First-principles data

* a-InGaZnO<sub>4</sub> (low density, 4.75 g/cc), In atom (neighbours O at 2.07, 2.09, 2.12, 2.17 and 2.28 Å; nearest metal Zn at 3.08 Å; 7.76 Å from the defect) at an O vacancy (charge +1; the missing O was bonded to 2 In, 1 Ga and 1 Zn; nearest metals Ga at 1.9 Å, Zn at 2.4 Å, In at 2.7 Å, In at 2.8 Å and Zn at 3.4 Å): LAK on r2SCAN geometries (remark: a learned potential made the glass; this form is never the stable one in HSE06) site-projected s spin magnetisation (PAW sphere) 0.002 electrons, p-orbital spin population in the atom's PAW sphere 0.000 electrons, atomic d spin population ρ<sub>d</sub> within the PAW radius 0.000 electrons
* gallium zinc oxide (amorphous, 1 Ga per 1 Zn), Zn atom (neighbours O at 1.92, 1.99 and 2.04 Å; nearest metal Ga at 2.54 Å; 1.7 Å from the defect) at an O vacancy holding one H (charge 0; as H on metal; the missing O was bonded to 1 Ga and 2 Zn; nearest metals Ga at 1.6 Å, Zn at 1.7 Å, Zn at 2.3 Å, Ga at 3.2 Å and Ga at 3.4 Å): r²SCAN (remark: a learned potential made the glass; this form is never the stable one in HSE06) site-projected s spin magnetisation (PAW sphere) 0.080 electrons, p-orbital spin population in the atom's PAW sphere 0.073 electrons, atomic d spin population ρ<sub>d</sub> within the PAW radius 0.006 electrons
* amorphous oxide with a metal composition of In:Ga:Zn = 1:1:2, Zn atom (neighbours O at 1.94, 1.97, 1.98 and 2.07 Å; nearest metal Zn at 2.77 Å; 4.98 Å from the defect) at an O vacancy (charge +1; the missing O was bonded to 1 Ga and 2 Zn; nearest metals Ga at 1.9 Å, Zn at 2.1 Å, Zn at 2.5 Å, Zn at 3.2 Å and Ga at 3.3 Å): LAK on r2SCAN geometries (remark: a learned potential made the glass; this form is never the stable one in HSE06) site-projected s spin magnetisation (PAW sphere) 0.002 electrons, p-orbital spin population in the atom's PAW sphere 0.002 electrons, atomic d spin population ρ<sub>d</sub> within the PAW radius 0.003 electrons
* amorphous oxide with a metal composition of In:Ga:Zn = 2:3:1, O atom (neighbours Ga at 1.84 Å (which has 5 O), Zn at 2.00 Å (5 O), In at 2.20 Å (5 O), In at 2.20 Å (6 O); 2.96 Å from the defect) at an O vacancy (charge +1; the missing O was bonded to 2 In and 2 Ga; nearest metals In at 2.0 Å, In at 2.4 Å, Ga at 2.4 Å, Ga at 2.7 Å and Zn at 3.1 Å): LAK on r2SCAN geometries (remark: a learned potential made the glass; it may ionize in a larger cell; this form is never the stable one in HSE06) site-projected s spin magnetisation (PAW sphere) 0.006 electrons, p-orbital spin population in the atom's PAW sphere 0.038 electrons
* amorphous oxide with a metal composition of In:Ga:Zn = 2:2:1, Ga atom (neighbours O at 1.80, 1.91, 2.02, 2.03 and 2.04 Å; nearest metal Ga at 2.82 Å; 3.0 Å from the defect) at interstitial H (charge 0; as H on metal; nearest metals Zn at 2.0 Å, Zn at 2.1 Å, Ga at 2.8 Å, Zn at 2.9 Å and Ga at 3.0 Å): r²SCAN (remark: a learned potential made the glass; this form is never the stable one in HSE06) site-projected s spin magnetisation (PAW sphere) -0.001 electrons, p-orbital spin population in the atom's PAW sphere -0.001 electrons, atomic d spin population ρ<sub>d</sub> within the PAW radius 0.001 electrons
* amorphous Ga2O3, Ga atom (neighbours O at 1.84, 1.85 and 1.87 Å; nearest metal Ga at 2.73 Å; 1.8 Å from the defect) with the most spin in its sphere at an O vacancy holding one H (charge 0; as H on metal; the missing O was bonded to 3 Ga; nearest metals Ga at 1.7 Å, Ga at 1.8 Å, Ga at 1.9 Å, Ga at 3.3 Å and Ga at 3.3 Å): r²SCAN (remark: a learned potential made the glass; this form is never the stable one in HSE06) site-projected s spin magnetisation (PAW sphere) 0.144 electrons, p-orbital spin population in the atom's PAW sphere 0.122 electrons, atomic d spin population ρ<sub>d</sub> within the PAW radius 0.007 electrons
* amorphous oxide with a metal composition of In:Ga:Zn = 2:1:3, O atom (neighbours Zn at 1.96 Å (which has 4 O), In at 2.06 Å (5 O), In at 2.20 Å (6 O), In at 2.23 Å (4 O); 2.74 Å from the defect) at an O vacancy (charge +1; the missing O was bonded to 2 In and 2 Zn; nearest metals Zn at 2.0 Å, In at 2.0 Å, In at 2.4 Å, Zn at 2.8 Å and In at 3.4 Å): HSE06 on r2SCAN geometries (remark: a learned potential made the glass; it may ionize in a larger cell; this form is never the stable one in HSE06) site-projected s spin magnetisation (PAW sphere) 0.007 electrons, p-orbital spin population in the atom's PAW sphere 0.052 electrons
* indium zinc oxide (amorphous, 1 In per 3 Zn), O atom (neighbours Zn at 1.84 Å (which has 3 O), Zn at 2.00 Å (4 O), Zn at 2.04 Å (4 O), Zn at 2.06 Å (4 O); 2.66 Å from the defect) at an O vacancy holding two H (charge +1; as two H on metals; the missing O was bonded to 4 Zn; nearest metals Zn at 1.7 Å, Zn at 2.0 Å, Zn at 2.5 Å, Zn at 3.2 Å and Zn at 3.5 Å): HSE06 on r2SCAN geometries (remark: a learned potential made the glass; the structure isn't a minimum in HSE06; this form is never the stable one in HSE06) site-projected s spin magnetisation (PAW sphere) 0.003 electrons, p-orbital spin population in the atom's PAW sphere 0.065 electrons
* amorphous Ga-Zn oxide (Ga:Zn = 2:1), O atom (neighbours Ga at 1.83 Å (which has 4 O), Ga at 1.83 Å (4 O), Zn at 2.07 Å (4 O); 2.55 Å from the defect) at an O vacancy (charge +1; the missing O was bonded to 2 Ga and 2 Zn; nearest metals Ga at 2.2 Å, Ga at 2.3 Å, Zn at 2.4 Å, Zn at 2.6 Å and Ga at 3.5 Å): LAK on r2SCAN geometries (remark: a learned potential made the glass; this form is never the stable one in HSE06) site-projected s spin magnetisation (PAW sphere) 0.004 electrons, p-orbital spin population in the atom's PAW sphere 0.040 electrons
* indium gallium oxide (amorphous, 1 In per 1 Ga), In atom (neighbours O at 2.12, 2.15, 2.18, 2.20, 2.26 and 2.34 Å; nearest metal Ga at 3.05 Å; 4.8 Å from the defect) at an O vacancy (charge +1; the missing O was bonded to 1 In and 2 Ga; nearest metals Ga at 1.7 Å, Ga at 1.8 Å, In at 2.5 Å, In at 3.5 Å and In at 3.8 Å): LAK on r2SCAN geometries (remark: a learned potential made the glass; this form is never the stable one in HSE06) site-projected s spin magnetisation (PAW sphere) 0.002 electrons, p-orbital spin population in the atom's PAW sphere 0.001 electrons, atomic d spin population ρ<sub>d</sub> within the PAW radius 0.001 electrons
* amorphous oxide with a metal composition of In:Ga:Zn = 1:3:6, O atom (neighbours Ga at 1.84 Å (which has 4 O), Zn at 1.88 Å (3 O), Zn at 1.97 Å (5 O); 2.45 Å from the defect) at interstitial H (charge 0; as H on metal; nearest metals Zn at 1.7 Å, Zn at 1.7 Å, Ga at 2.8 Å, Zn at 2.8 Å and Zn at 3.1 Å): r²SCAN (remark: a learned potential made the glass; the structure isn't a minimum in HSE06; this form is never the stable one in HSE06) site-projected s spin magnetisation (PAW sphere) 0.003 electrons, p-orbital spin population in the atom's PAW sphere 0.105 electrons
* amorphous Ga-Zn oxide (Ga:Zn = 1:5), O atom (neighbours Zn at 1.98 Å (which has 4 O), Zn at 1.99 Å (4 O), Zn at 2.13 Å (4 O), Zn at 2.15 Å (4 O); H at 2.27 Å; 2.27 Å from the defect) at interstitial H (charge 0; as H on metal; nearest metals Zn at 1.7 Å, Zn at 1.8 Å, Zn at 2.4 Å, Zn at 2.7 Å and Zn at 3.4 Å): HSE06 on r2SCAN geometries (remark: a learned potential made the glass; the structure isn't a minimum in HSE06; this form is never the stable one in HSE06) site-projected s spin magnetisation (PAW sphere) 0.006 electrons, p-orbital spin population in the atom's PAW sphere 0.119 electrons
* gallium zinc oxide (amorphous, 5 Ga per 1 Zn), O atom (neighbours Ga at 1.83 Å (which has 4 O), Ga at 1.97 Å (5 O), Zn at 2.00 Å (3 O); 3.5 Å from the defect) at an O vacancy holding one H (charge 0; as H on metal; the missing O was bonded to 3 Ga; nearest metals Ga at 1.8 Å, Ga at 1.9 Å, Ga at 2.8 Å, Ga at 2.9 Å and Zn at 3.4 Å): HSE06 on r2SCAN geometries (remark: a learned potential made the glass; the structure isn't a minimum in HSE06; this form is never the stable one in HSE06) site-projected s spin magnetisation (PAW sphere) 0.003 electrons, p-orbital spin population in the atom's PAW sphere 0.026 electrons
* amorphous oxide with a metal composition of In:Ga:Zn = 1:4:1, Ga atom (neighbours O at 1.83, 1.86, 1.88 and 1.90 Å; nearest metal Zn at 2.84 Å; 4.01 Å from the defect) at an O vacancy (charge +1; the missing O was bonded to 3 Ga; nearest metals Ga at 1.6 Å, Ga at 1.8 Å, Ga at 2.4 Å, Ga at 3.6 Å and Ga at 3.7 Å): LAK on r2SCAN geometries (remark: a learned potential made the glass; this form is never the stable one in HSE06) site-projected s spin magnetisation (PAW sphere) 0.003 electrons, p-orbital spin population in the atom's PAW sphere 0.005 electrons, atomic d spin population ρ<sub>d</sub> within the PAW radius 0.002 electrons